DFT results

* ZnGe₂O₅ (#2): PBEsol heat of formation -1.67 eV per atom
* V₃Mn₂ReCo₃Pt₃ (#2), (100) plane strained biaxially by -0.75%: PET-OMat-S (machine-learned potential) average volume per atom 12.7 Å^3/atom
* PbMoF6 (Fm-3m): LDA average volume per atom 20.5 Å^3/atom
* Pd₂CuAuZn (#63): r2SCAN heat of formation -0.31 eV per atom
* Ta₅WCo₆ (#71): PBEsol electronic DOS in a window of about ±0.4 eV centered on the Fermi energy 0.944 states/eV per atom, shear modulus (VRH average) 62.08 GPa, VRH Young's modulus 172.1 GPa, Poisson's ratio ν_H in the Hill approximation 0.386, longitudinal sound speed in the polycrystalline material 4.772 km/s, transverse sound velocity v_t of the polycrystalline aggregate 2.057 km/s
* beta-tin (#141), uniaxial strain ε = -1.2% along [001]: PBEsol+D3 electronic DOS in a window of about ±0.2 eV centered on the Fermi energy 0.481 states/eV per atom, mean Fermi speed 12.74 10⁵ m/s
* SiSb₄Se₇ (#164): PBEsol0 (remark: doubtful) computed band gap E_g 0.77 eV
* LaNbVSi2C (P4/mmm), at 15 GPa: PBEsol (V − V_0)/V_0 -7.859 %
* NaSr₂Fe₂N₃ (#15), uniaxial strain ε = -4.5% along [100]: PET-OMat-S (machine-learned potential) strain energy per atom 5.579 meV atom⁻¹, uniaxial stress (+ tensile, − compressive) -2.425 GPa
* titanium(II) sulfide (#187), at p = 16 GPa: HSE06 electronic DOS in a window of about ±0.2 eV centered on the Fermi energy 0.093 states/eV per atom
* InAl2C (P63/mmc): AM05 average volume per atom 14.6 Å^3/atom
* PbCd₄S₅ (#160): PET-OMat-S (machine-learned potential) heat of formation -0.58 eV per atom